* cubic ZnPdRhFe in #216: LDA mean density of states in a window of roughly ±0.2 eV centred on E_F 0.934 states/eV per atom, mean Fermi velocity ⟨v_F⟩ 2.170 10⁵ m/s, DOS spin polarization near E_F -80.69 %, maximum atom-resolved spin moment 3.072 μ_B